Computed values

Crystal & Case & Theory & Result \\
\hline
bimolecular gas-phase exchange MoCl5 + SiH2I2 → MoCl4I + SiH2ClI & - & ωB97X-D3(BJ) & interatomic distance R(Mo-I) of the newly created bond in the first product 2.54 Å; MBO(Mo–I) for the new bond in the first product 1.31; net atomic charge of Mo in the first product by Hirshfeld partitioning 0.59 e; d(Si–Cl) of the new bond in the second product 2.04 Å; BO_Mayer(Si–Cl) of the new bond in product 2 1.18; q(Si) (Hirshfeld, second product) 0.30 e \\
bimolecular gas-phase exchange MoCl4 + AlI3 → MoCl3I + AlClI2 & - & ωB97X-D3(BJ) & interatomic distance R(Mo-I) of the newly created bond in the first product 2.54 Å; MBO(Mo–I) for the new bond in the first product 1.26; net atomic charge of Mo in the first product by Hirshfeld partitioning 0.54 e \\
pre-reactive complex for gas-phase ligand exchange between MoI4 and AlH(CH3)2 to form MoHI3 and Al(CH3)2I & triplet & ωB97X-D3(BJ) & distance between the Mo and I atoms whose bond is broken in the reaction 2.57 Å; Mayer bond order for the molybdenum–iodine bond that undergoes cleavage in the reaction 1.11; distance between the Al and H atoms whose bond is broken in the reaction 1.60 Å; Mayer bond order for the aluminum–hydrogen bond that undergoes cleavage in the reaction 0.94; molybdenum–hydrogen distance for the bond that the reaction forms 4.21 Å; Mayer bond order of the new Mo–H bond made by the reaction 0.00 \\
the gas-phase ligand exchange MoO2Br2 + SiH2I2 → MoO2BrI + SiH2BrI & - & ωB97X-D3(BJ) & interatomic distance R(Mo-I) of the newly created bond in the first product 2.57 Å; MBO(Mo–I) for the new bond in the first product 1.13; net atomic charge of Mo in the first product by Hirshfeld partitioning 0.79 e; d(Si–Br) of the new bond in the second product 2.20 Å; BO_Mayer(Si–Br) of the new bond in product 2 1.17; q(Si) (Hirshfeld, second product) 0.27 e \\
the gas-phase ligand exchange MoCl5 + AlI3 → MoCl4I + AlClI2 & - & ωB97X-D3(BJ) & interatomic distance R(Mo-I) of the newly created bond in the first product 2.54 Å; MBO(Mo–I) for the new bond in the first product 1.31; net atomic charge of Mo in the first product by Hirshfeld partitioning 0.59 e \\
exit-channel complex of the gas-phase MoO2I2 + SiH(CH3)3 → MoH(O)2I + SiI(CH3)3 ligand exchange & singlet & ωB97X-D3(BJ) & distance between the Mo and I atoms whose bond is broken in the reaction 2.96 Å; Mayer bond order for the molybdenum–iodine bond that undergoes cleavage in the reaction 0.48; distance between the Si and H atoms whose bond is broken in the reaction 3.51 Å; Mayer bond order for the silicon–hydrogen bond that undergoes cleavage in the reaction 0.00; molybdenum–hydrogen distance for the bond that the reaction forms 1.69 Å; Mayer bond order of the new Mo–H bond made by the reaction 0.91 \\
gaseous MoI2⁺ & quartet, cation of: molybdenum diiodide & ωB97X-D3(BJ) & distance from central Mo to ligand I 2.474 Å; I-Mo-I bond angle 121 ° \\
the transition state of the gas-phase insertion MoO2I2 + SiCl2 → MoO2(SiCl2I)I & singlet path, step 2 of 2 & ωB97X-D3(BJ) & distance between the Mo and I atoms whose bond is broken in the reaction 3.22 Å; Mayer bond order for the molybdenum–iodine bond that undergoes cleavage in the reaction 0.31; molybdenum–silicon distance for the bond that the reaction forms 2.50 Å; Mayer bond order of the new Mo–Si bond made by the reaction 0.89; silicon–iodine distance for the bond that the reaction forms 2.44 Å; Mayer bond order of the new Si–I bond made by the reaction 1.06 \\
gas-phase proton-transfer reaction MoO2Br2 + HI → MoO2BrI + HBr & - & ωB97X-D3(BJ) & interatomic distance R(Mo-I) of the newly created bond in the first product 2.57 Å; MBO(Mo–I) for the new bond in the first product 1.13; net atomic charge of Mo in the first product by Hirshfeld partitioning 0.79 e; d(H–Br) of the new bond in the second product 1.42 Å; BO_Mayer(H–Br) of the new bond in product 2 0.99 \\
insertion channel of the gas-phase SiCl2 + MoO2I2 reaction leading to MoO2(SiCl2I)I & - & ωB97X-D3(BJ) & R_Mo–I (reacting bond in reactant 1) 2.57 Å; Mayer bond index for the Mo-I bond that reacts in the first reactant 1.12; Hirshfeld stockholder charge of the first reactant's molybdenum atom 0.75 e \\